Q: What does rev-vdW-DF2 give for the band of the antisymmetric Si-H stretch of SiH3 bonded to Ge (2 modes per cell) at the reacting site after the step SiH4(g) → SiH3* + H* (at neighbouring atoms of two dimers in one row (bare Ge and bare Ge)) on clean 2×1-reconstructed Si(001) surface (2.4 nm² surface cell) (remark: not checked against measurements; the product may have lower forms)?
A: The IR intensity per cell with the field normal to the surface is 9.7 km/mol.

Task: estimate the r²SCAN+rVV10 result for the band of the N-C stretch of CH2 bonded to C and N (mixed with the N-C stretch of CH3 bonded to N; skeletal bend at Hf bonded to two N and two O; 2 modes per cell) at the reacting site after the step O-H* + O-Hf(NEtMe)3* → (O)2Hf(NEtMe)2* + HNEtMe (earlier: Hf(NEtMe)4 binds at O-H and loses NEtMe as HNEtMe) on amorphous SiO2 slab bearing 4.1 OH per square nanometer of surface (1.5 nm² surface cell) (remark: not checked against measurements; one small patch, and a learned potential made the glass; the product may have lower forms).
Answer: IR intensity per cell with the field normal to the surface 8.6 km/mol